When the tetragonal P42/nmc phase of ZrO2 with 12.5% Ce on cation sites, the dopants filling neighbouring cation planes one after another, planes normal to the polar phase's b axis (stress-free, Zr28Ce4O64 cell) is calculated with DFT-LDA (remark: not checked against measurements), the computed band gap (counting any defect levels) is 2.40 eV.
We ran PBE0-D3(BJ)//ωB97X-D3(BJ) on the gas-phase dissociative ionization e⁻ + ReF5 → ReF4 + F⁺ + 2 e⁻ (remark: not checked against measurements) and found that its thermochemical threshold energy at 0 K is 21.41 eV.